DFT results

- SrCa2Te3 in Immm, No. 71, Sr-site vacancy, growth conditions giving the lowest defect formation energy: r²SCAN+rVV10 with HSE06 band edges charge-state +2 formation energy (E_F at the VB maximum) 1.46 eV, charge-state -1 formation energy (E_F at the VB maximum) 2.58 eV, charge-state -2 formation energy (E_F at the VB maximum) 3.04 eV
- AgCuAl2Se4 in I-42m, No. 121, Cu on the Ag site, growth conditions giving the lowest defect formation energy: r²SCAN with HSE06 band edges charge-state 0 formation energy (E_F at the VB maximum) -0.10 eV